DFT results

TaVNb2O10 (P1) / DFT-PBE (remark: doubtful) / harmonic mean of the directional hole effective masses 2.090 mₑ
InBi₂SbS₂Te₄ (Pm, monoclinic), 2D slab, number of layers: 1 / PBE+D3(BJ) / harmonic mean of the directional hole effective masses 0.721 mₑ
ZrZn₂Cu₄GeS₈ (Amm2, orthorhombic) / DFT-PBE / harmonic mean of the directional hole effective masses 0.466 mₑ
Zn₄SiGe₃N₈ (P1, triclinic) / DFT (LDA) / harmonic mean of the directional hole effective masses 0.658 mₑ / formation energy referenced to the Pna21 phases of ZnGeN₂ and ZnSiN₂ 3.455 meV per atom
ReK₂I₃Cl₃ (Fmm2, orthorhombic) / RPBE (remark: doubtful) / harmonic mean of the directional hole effective masses 2.228 mₑ
Bi4SeS3I4 (Pm) / AM05 (remark: doubtful: it relaxed to a cell whose proportions differ from the given one's by over 8%) / harmonic mean of the directional hole effective masses 0.774 mₑ / formation energy referenced to the Pnma phases of BiSI and BiSeI 1.162 meV per atom
InGaSc6N8 (Fmm2) / DFT (LDA) / harmonic mean of the directional hole effective masses 0.397 mₑ
MoWO₆ (Pm, monoclinic), 2D slab, number of layers: 1 / DFT (LDA) / harmonic mean of the directional hole effective masses 1.198 mₑ
MoWSSe₃ (Cm, monoclinic), 2D slab, number of layers: 2 / DFT-PBE / harmonic mean of the directional hole effective masses 1.122 mₑ
K3NaSe2O6 (P-3) / r²SCAN+D3(BJ) / harmonic mean of the directional hole effective masses 2.127 mₑ
Pb₂Cs₂Cl₃I₂Br (Pmmm, orthorhombic) / DFT (LDA) / harmonic mean of the directional hole effective masses 0.122 mₑ
InAlGa₆N₈ (Cm, monoclinic) / DFT-r2SCAN / harmonic mean of the directional hole effective masses 0.590 mₑ / formation energy referenced to the Cm phases of Ga₃AlN₄ and Ga₃InN₄ 6.273 meV per atom